cubic BAs, chromium substituting for boron (CrB), q = +1, 2 unpaired spins, without phonon-carrier scattering by PBEsol (partly with r2SCAN force constants) + T-matrix and Boltzmann transport (remark: the same calculation in r2SCAN missed its lab check on dopants that give free carriers; leaves out scattering by the defect's spin or reorientation; rough, as it's largely extrapolated to long waves; from a small supercell, whose images affect the defect strongly) => phononic thermal conductivity at 300 K with 1 × 10²¹ defects per cubic centimetre 38.9 W m⁻¹ K⁻¹
cubic InAs in F-43m, No. 216, chlorine substituting for arsenic (ClAs), N_defect = 1e20 cm^-3, charge state +2, free-carrier scattering omitted by PBEsol (partly with r2SCAN force constants) + T-matrix and Boltzmann transport (remark: the same calculation in r2SCAN missed its lab check on dopants that give free carriers; the defect's scattering is probably a little low; the host's gap nearly or wholly closes in this functional) => κ_lat at 300 K with the defect modeled as a pure force-constant perturbation 10.2 W m⁻¹ K⁻¹
alpha-Al2O3 in R-3c, No. 167, interstitial nitrogen (N_{i}), N_defect = 1e20 cm^-3, charge state -3, free-carrier scattering omitted by HSE06 (partly with r2SCAN force constants) + T-matrix and Boltzmann transport (remark: the same calculation in r2SCAN missed its lab check on dopants that give free carriers; the defect's scattering is probably a little low) => lattice thermal conductivity perpendicular to the c axis at 300 K 26.8 W m⁻¹ K⁻¹, lattice thermal conductivity along the c axis at 300 K 27.1 W m⁻¹ K⁻¹
zinc-blende Ge0.5Si0.5, interstitial lithium (Li_{i}), ordered cell, defect charge +1, defect density 1e20 cm⁻³, scattering by free carriers not included by PBEsol (partly with r2SCAN force constants) + T-matrix and Boltzmann transport (remark: the same calculation in r2SCAN missed its lab check on dopants that give free carriers; the real, disordered material conducts heat much less well) => κ_L (300 K, massless defect, IFC perturbation only) 90.8 W m⁻¹ K⁻¹